r2SCAN gives Rh_i in a-Si:H ([H] = 10 at.%) (Fermi level at mid-gap) (remark: not checked against measurements; a learned potential made the glass; no lower charge was tried) a preferred charge state of -1 e.
r2SCAN predicts that an extra Rh atom in organosilicate glass (SiCOH) with one methyl group to three Si (Fermi level at mid-gap) (remark: not checked against measurements; the glass is a bond-switching model) has a preferred charge state of 0.00 e.
HSE06 on r2SCAN geometries predicts that P substituting for N at an a-type threading edge dislocation (TED) in aluminium nitride (AlN) [P6_3mc] (Burgers vector 1/3⟨11-20⟩, line along [0001], glide plane (1-100), core structure: 4 ring, one defect per 10.0 Å of line) (remark: not checked against measurements) has a most stable charge state at the dislocation core with the Fermi level at mid-gap of 0.00 e, an equilibrium charge state q in the bulk for E_F = E_VBM + E_g/2 of 0.00 e, a (+2/0) transition level above the bulk valence band maximum for the defect at the dislocation core of 1.74 eV, a (+2/+1) transition level above the bulk valence band maximum for the defect in bulk material of 0.08 eV and a (+1/0) transition level above the bulk valence band maximum for the defect in bulk material of 0.91 eV.
r2SCAN+rVV10 on r2SCAN geometries predicts that amorphous Si2N2O with one added Mn atom (Fermi level at mid-gap) (remark: not checked against measurements; a learned potential made the glass; no lower charge was tried; the guest binds to a flaw of the glass in some cells) has a preferred charge state of 0.00 e.
HSE06 on r2SCAN geometries predicts that sulfur on the phosphorus sublattice at the P-core 90° Shockley partial dislocation in indium monophosphide (InP) [F-43m] (Burgers vector 1/6⟨112⟩, line along ⟨110⟩, glide plane (111), core structure: glide set, with the double-period reconstruction, one defect per 16.7 Å of line) (remark: not checked against measurements) has a most stable charge state at the dislocation core with the Fermi level at mid-gap of 1 e and an equilibrium charge state q in the bulk for E_F = E_VBM + E_g/2 of 1 e.
HSE06 on r2SCAN geometries predicts that Nb_Si at the C core of the vacancy-type Frank partial in carborundum (SiC) [P6_3mc] (4H polytype, Burgers vector 1/4[0001], line along ⟨11-20⟩, fault plane (0001), lowest core structure found, one defect per 12.3 Å of line) (remark: not checked against measurements) has a most stable charge state at the dislocation core with the Fermi level at mid-gap of 0.00 e, an equilibrium charge state q in the bulk for E_F = E_VBM + E_g/2 of 1 e, a (+1/0) transition level above the bulk valence band maximum for the defect at the dislocation core of 1.56 eV, a (+1/0) transition level above the bulk valence band maximum for the defect in bulk material of 2.09 eV and a (0/-1) transition level above the bulk valence band maximum for the defect in bulk material of 2.82 eV.
PBEsol on r2SCAN geometries predicts that atomic Rh incorporated interstitially in silicon-rich a-SiN:H ([H] = 13 at.%) (Fermi level at mid-gap) (remark: not checked against measurements; the glass is a bond-switching model; no lower charge was tried) has a preferred charge state of -1 e.
DD-PBE0 on r2SCAN geometries gives an extra In atom in amorphous La2Si2O7 (Fermi level at mid-gap) (remark: not checked against measurements; a learned potential made the glass) a preferred charge state of 3 e.
HSE06 on r2SCAN geometries predicts that Ga-site Fe at a perfect 60° dislocation with Ga core in gallium monoarsenide (GaAs) [F-43m] (Burgers vector 1/2⟨110⟩, line along ⟨110⟩, glide plane (111), core structure: glide set, with a 5/7 ring and a single period, one defect per 16.0 Å of line) (remark: not checked against measurements) has a most stable charge state at the dislocation core with the Fermi level at mid-gap of -1 e, an equilibrium charge state q in the bulk for E_F = E_VBM + E_g/2 of -1 e and a (0/-1) transition level above the bulk valence band maximum for the defect in bulk material of 0.36 eV.
r2SCAN gives an added Ta atom in a-SiCN:H (H content 39 at.%) (Fermi level at mid-gap) (remark: not checked against measurements; the glass is a bond-switching model; no lower charge was tried) a preferred charge state of 0.00 e.
r2SCAN gives amorphous MgSiO3 with one added La atom (Fermi level at mid-gap) (remark: not checked against measurements; a learned potential made the glass) a preferred charge state of 3 e.
r2SCAN+rVV10 on r2SCAN geometries gives amorphous GeO2 with one added La atom (Fermi level at mid-gap) (remark: not checked against measurements; a learned potential made the glass) a preferred charge state of 1 e.